Simulation summary

A Zn atom (bonded to 4 O at 1.95 to 2.04 Å) in non-crystalline InGaZnO4 formed by cooling at 270 kelvin per picosecond (undefected host, quenched structure no. 1) was studied in r2SCAN (remark: such values missed their lab check; a learned potential made the glass), where its quadrupole coupling C_Q of ⁶⁷Zn equals 12.7 MHz and its field-gradient asymmetry η equals 0.85. A Zn atom (bonded to 4 O at 1.97 to 2.03 Å) in a-In–Ga–Zn–O with cation ratio In:Ga:Zn = 1:3:6 (undefected host, quenched structure no. 3) was studied in r2SCAN with semicore states (remark: such values missed their lab check; a learned potential made the glass), where its quadrupole coupling C_Q of ⁶⁷Zn equals 18.4 MHz. A Zn atom (neighbours O at 1.93, 1.95 and 2.06 Å; H at 1.71 Å; nearest metal Zn at 2.97 Å; 1.71 Å from the defect) at an O vacancy holding one H (charge -1; as H on metal; the missing O was bonded to 1 In and 3 Zn; nearest metals Zn at 1.8 Å, Zn at 2.1 Å, In at 2.2 Å, Zn at 2.4 Å and Zn at 3.3 Å) in amorphous InZnO_x (In/Zn = 1/1) was studied in r2SCAN (remark: such values missed their lab check; a learned potential made the glass; it may ionize in a larger cell; metals trap two of the electrons, and in HSE06 such forms are almost never as stable as charge +1), where its quadrupole coupling C_Q of ⁶⁷Zn equals -17.3 MHz and its field-gradient asymmetry η equals 0.83. A Zn atom (bonded to 4 O; 3.18 Å from the defect) at interstitial H (charge -1; as H on metal; nearest metals Zn at 1.6 Å, Zn at 1.7 Å, Zn at 3.2 Å, Zn at 3.2 Å and Zn at 3.2 Å) in amorphous GaZnO_x (Ga/Zn = 1/5) was studied in LAK on r2SCAN geometries (remark: such values missed their lab check; a learned potential made the glass; usually not the lowest form at this charge), where its quadrupole coupling C_Q of ⁶⁷Zn equals -23.4 MHz.